{"compound": "orthorhombic Sc6Ru5Ge", "space_group": "Immm", "method": "TM", "electronic density of states near the Fermi level (within about 0.4 eV) [states/eV per atom]": 0.459}
{"compound": "tetragonal Ca3Al2O6", "space_group": "I4/mmm", "system": "(101) surface, 3.6 Å thick", "method": "LDA", "E_vac − E_VBM [eV]": 5.8}